Calculated properties

SnNbTi2 (space group #40) by r2SCAN+D3(BJ) => electronic density of states near the Fermi level (within about 0.2 eV) 1.448 states/eV per atom
NiCaCN(100) surface (space group #129), film 6.8 angstroms in thickness by DFT-PBEsol (remark: doubtful: the average over energy may be far from the value at the Fermi level itself, and can even change the other way) => electronic density of states near the Fermi level (within about 0.2 eV) 0.445 states/eV per atom
Hg3Y(0001) surface (space group #194), film 9.7 angstroms in thickness by r2SCAN+SOC (remark: doubtful) => electronic density of states near the Fermi level (within about 0.2 eV) 0.636 states/eV per atom
AlRu2Ta3(110) surface (space group #123), film 8.4 angstroms in thickness by r2SCAN+SOC => electronic density of states near the Fermi level (within about 0.2 eV) 0.552 states/eV per atom